DFT results

InGaZnO4 (amorphous, quench rate = 270 K/ps), O atom (bonded to 3 In and 1 Zn; 3.12 Å from the defect) at interstitial H (charge -1; as a hydroxyl; nearest metals Zn at 2.6 Å, In at 2.7 Å, In at 2.7 Å, In at 2.7 Å and In at 2.9 Å) | r2SCAN meta-GGA (remark: such values missed their lab check; a learned potential made the glass; it may ionize in a larger cell; metals trap two of the electrons, and in HSE06 such forms are almost never as stable as charge +1) | ¹⁷O C_Q: -2.36 MHz | η (EFG): 0.68